First-principles data

α-cristobalite SiO2(101) slab bearing 4.9 single silanols (≡Si-OH) per square nanometer of surface, band of the Si-O stretch of OH bonded to Si (mixed with the motion of the slab's own bonds; the higher in wavenumber of 2 such; 2 modes per cell) at the reacting site before the step O-HfCl3* + glycol → O-HfCl2(OCH2CH2OH)* + HCl (earlier: HfCl4 binds at O-H and loses Cl as HCl), lateral cell size 1.6 nm² / rev-vdW-DF2 (remark: not checked against measurements) / out-of-plane IR intensity per cell 1.6 km/mol